Calculations on Ta2NbGe2 [P4/mbm] with DFT-PBEsol yield an electronic DOS in a window of about ±0.2 eV centered on the Fermi energy of 0.599 states/eV per atom, a Hill-averaged shear modulus G_H of 100.3 GPa, a Hill Young's modulus E_H of 257.9 GPa, a second-order elastic constant C11 of 305.9 GPa, a second-order elastic constant C12 of 153.9 GPa and a second-order elastic constant C13 of 147.7 GPa.

With DFT-PBEsol, we obtain for Ti3Co4Ag [R-3m] (on the lattice of Ti3Co4Cu) an electronic DOS in a window of about ±0.2 eV centered on the Fermi energy of 0.758 states/eV per atom, a Hill-averaged shear modulus G_H of 56.00 GPa, a Hill Young's modulus E_H of 156.1 GPa, a second-order elastic constant C11 of 360.6 GPa, a second-order elastic constant C12 of 207.9 GPa and a second-order elastic constant C13 of 180.2 GPa.

Calculations on ScIrPdB2 [I-4m2] with DFT-PBEsol yield an electronic DOS in a window of about ±0.2 eV centered on the Fermi energy of 0.307 states/eV per atom, a Hill-averaged shear modulus G_H of 131.4 GPa, a Hill Young's modulus E_H of 332.1 GPa, a second-order elastic constant C11 of 377.6 GPa, a second-order elastic constant C12 of 206.6 GPa and a second-order elastic constant C13 of 140.1 GPa.

With MVS, we obtain for Cr3Fe [Cmcm] (-0.8% biaxial strain in the (001) plane) (remark: doubtful: the cells may be in different spin or electronic states, so their differences needn't come from the stated change) an electronic DOS in a window of about ±0.2 eV centered on the Fermi energy of 0.857 states/eV per atom.

With DFT-PBEsol, we obtain for YAu2Al2 [I4/mmm] an electronic DOS in a window of about ±0.2 eV centered on the Fermi energy of 0.520 states/eV per atom.

With OFR2, we obtain for Cr2PdTe6 [P-31m] (at 2 GPa) an electronic DOS in a window of about ±0.2 eV centered on the Fermi energy of 0.401 states/eV per atom, a spin polarization near the Fermi level of 31.40 % and a largest on-site spin moment of 2.814 μ_B.

Calculations on Li6Si [R-3m] with DFT-HSE06 yield an electronic DOS in a window of about ±0.2 eV centered on the Fermi energy of 0.200 states/eV per atom.

Calculations on NiPt2 [Cmmm] with DFT-r2SCAN yield an electronic DOS in a window of about ±0.2 eV centered on the Fermi energy of 1.190 states/eV per atom, a spin polarization near the Fermi level of -54.85 % and a largest on-site spin moment of 0.968 μ_B.

Calculations on CuCoSn4 [I422] with DFT-r2SCAN yield an electronic DOS in a window of about ±0.2 eV centered on the Fermi energy of 0.556 states/eV per atom.

With DFT-r2SCAN, we obtain for Pd4AuIn [C2/m] (+1.6% biaxial strain in the (001) plane, other dimensions held) an electronic DOS in a window of about ±0.2 eV centered on the Fermi energy of 0.433 states/eV per atom, an E(ε) − E(0) of 8.799 meV per atom and a ⟨σ_∥⟩ (tension positive) of 5.279 GPa.

With DFT-PBEsol, we obtain for Sc3Ni2Ag [P4/mmm] an electronic DOS in a window of about ±0.2 eV centered on the Fermi energy of 0.717 states/eV per atom, a Hill-averaged shear modulus G_H of 41.85 GPa, a Hill Young's modulus E_H of 111.2 GPa, a second-order elastic constant C11 of 157.1 GPa, a second-order elastic constant C12 of 85.35 GPa and a second-order elastic constant C13 of 82.56 GPa.

Calculations on CdTi2Mo [P4/mmm] with DFT-PBEsol yield an electronic DOS in a window of about ±0.2 eV centered on the Fermi energy of 0.923 states/eV per atom, an average v_F of 3.051 10⁵ m/s, a Hill-averaged shear modulus G_H of 41.80 GPa, a Hill Young's modulus E_H of 113.3 GPa, a second-order elastic constant C11 of 223.5 GPa and a second-order elastic constant C12 of 111.2 GPa.

With SCAN, we obtain for bcc V an electronic DOS in a window of about ±0.2 eV centered on the Fermi energy of 1.737 states/eV per atom and an average v_F of 4.047 10⁵ m/s.

Calculations on NiAl [R-3m] with SCAN yield an electronic DOS in a window of about ±0.2 eV centered on the Fermi energy of 0.389 states/eV per atom and an average v_F of 6.490 10⁵ m/s.

With DFT-PBEsol, we obtain for MnFe3PtNi3 [Imm2] an electronic DOS in a window of about ±0.2 eV centered on the Fermi energy of 1.002 states/eV per atom, a spin polarization near the Fermi level of 6.90 % and a largest on-site spin moment of 2.636 μ_B.

With DFT-PBEsol, we obtain for NaLaTa2O6 [Fm-3m] an electronic DOS in a window of about ±0.2 eV centered on the Fermi energy of 0.284 states/eV per atom.